Formula, Space group, Functional, Result
NaCaBN2, "I-4m2, tetragonal", N12, VRH shear modulus G 11.20 GPa; Hill-averaged Young's modulus 31.57 GPa; elastic tensor component C11 83.20 GPa; elastic tensor component C12 54.26 GPa; elastic tensor component C13 43.05 GPa
RuIr7, "Fm-3m, cubic", DFT-PBEsol, VRH shear modulus G 248.8 GPa; Hill-averaged Young's modulus 613.5 GPa; elastic tensor component C11 647.5 GPa; elastic tensor component C12 250.9 GPa; elastic tensor component C44 289.5 GPa; Poisson's ratio νH in the Hill approximation 0.233
ZrTiPd2Cu2Al2, "P-4m2, tetragonal", PET-MAD-S 1.6 (machine-learned potential), VRH shear modulus G 46.30 GPa; Hill-averaged Young's modulus 125.5 GPa; elastic tensor component C11 220.4 GPa; elastic tensor component C12 83.65 GPa; elastic tensor component C13 127.3 GPa; elastic tensor component C33 179.2 GPa
In3P2Sb, "P-4m2, tetragonal", DFT-PBEsol, VRH shear modulus G 26.18 GPa; Hill-averaged Young's modulus 68.10 GPa; elastic tensor component C11 96.73 GPa; elastic tensor component C12 30.23 GPa; elastic tensor component C13 44.98 GPa; elastic tensor component C33 78.91 GPa
NaIrTe2, P-3m1, PET-OMAD-S (machine-learned potential), VRH shear modulus G 27.40 GPa; Hill-averaged Young's modulus 70.06 GPa; elastic tensor component C11 120.0 GPa; elastic tensor component C12 41.72 GPa; elastic tensor component C13 32.43 GPa; elastic tensor component C33 56.95 GPa
GaAlSb2, P3m1, PET-OMAD-S (machine-learned potential), VRH shear modulus G 26.31 GPa; Hill-averaged Young's modulus 66.89 GPa; elastic tensor component C11 85.13 GPa; elastic tensor component C12 33.35 GPa; elastic tensor component C13 25.08 GPa; elastic tensor component C33 101.2 GPa
RbBaHgBi, "F-43m, cubic", PET-MAD-S 1.6 (machine-learned potential), VRH shear modulus G 13.17 GPa; Hill-averaged Young's modulus 32.90 GPa; elastic tensor component C11 35.99 GPa; elastic tensor component C12 14.82 GPa; elastic tensor component C44 15.23 GPa; Poisson's ratio νH in the Hill approximation 0.249
Cd2HgZn2Se5, R3m, PET-OMAD-S+D3(BJ) (machine-learned potential), VRH shear modulus G 17.67 GPa; Hill-averaged Young's modulus 48.21 GPa; elastic tensor component C11 80.63 GPa; elastic tensor component C12 48.18 GPa; elastic tensor component C13 42.64 GPa; elastic tensor component C33 106.3 GPa
Mg2Sn2P3As, "C2, monoclinic", PET-MAD-S 1.6 (machine-learned potential), "VRH shear modulus G 24.60 GPa; Hill-averaged Young's modulus 64.46 GPa; Poisson's ratio νH in the Hill approximation 0.310; speed of sound (longitudinal, polycrystalline) 4.949 km/s; polycrystalline transverse sound velocity 2.597 km/s; Debye temperature ΘD from the average sound velocity 292.5 K"
Rb2NaZrOF5, I4mm, SevenNet-l3i5 (machine-learned potential), VRH shear modulus G 19.35 GPa; Hill-averaged Young's modulus 48.94 GPa; elastic tensor component C11 58.70 GPa; elastic tensor component C12 24.34 GPa; elastic tensor component C13 22.93 GPa; elastic tensor component C33 54.31 GPa
V10AgAu, "C2/m, monoclinic", MACE-MPA-0 (machine-learned potential), "VRH shear modulus G 52.91 GPa; Hill-averaged Young's modulus 142.4 GPa; Poisson's ratio νH in the Hill approximation 0.346; speed of sound (longitudinal, polycrystalline) 5.300 km/s; polycrystalline transverse sound velocity 2.575 km/s; Debye temperature ΘD from the average sound velocity 356.4 K"
ZrIrRhIn, "I-4m2, tetragonal", MACE-MPA-0 (machine-learned potential), VRH shear modulus G 73.89 GPa; Hill-averaged Young's modulus 195.8 GPa; elastic tensor component C11 261.5 GPa; elastic tensor component C12 116.1 GPa; elastic tensor component C13 168.8 GPa; elastic tensor component C33 255.8 GPa
TaFe2In, "Fm-3m, cubic", MACE-MPA-0 (machine-learned potential), VRH shear modulus G 74.03 GPa; Hill-averaged Young's modulus 195.0 GPa; elastic tensor component C11 244.0 GPa; elastic tensor component C12 143.9 GPa; elastic tensor component C44 96.27 GPa; Poisson's ratio νH in the Hill approximation 0.317
Cu2CdSiTeS3, "Cm, monoclinic", DFT-PBEsol, "VRH shear modulus G 27.35 GPa; Hill-averaged Young's modulus 73.18 GPa; maximum phonon frequency at Γ (simulation cell) 477.1 cm^-1; ΔE_mix vs. I-42m Cu2CdSiS4 and I-42m Cu2CdSiTe4 33.04 meV/atom; Poisson's ratio νH in the Hill approximation 0.338; speed of sound (longitudinal, polycrystalline) 4.745 km/s"
Mg3CdO4, "Cmmm, orthorhombic", MACE-MPA-0 (machine-learned potential), "VRH shear modulus G 81.89 GPa; Hill-averaged Young's modulus 205.4 GPa; Poisson's ratio νH in the Hill approximation 0.254; speed of sound (longitudinal, polycrystalline) 7.169 km/s; polycrystalline transverse sound velocity 4.114 km/s; Debye temperature ΘD from the average sound velocity 617.5 K"
Ga2Al2As3Sb, "Cmm2, orthorhombic", MACE-MPA-0 (machine-learned potential), "VRH shear modulus G 29.12 GPa; Hill-averaged Young's modulus 75.47 GPa; Poisson's ratio νH in the Hill approximation 0.296; Vickers hardness predicted by an empirical model 4.397 GPa; speed of sound (longitudinal, polycrystalline) 4.732 km/s; polycrystalline transverse sound velocity 2.547 km/s"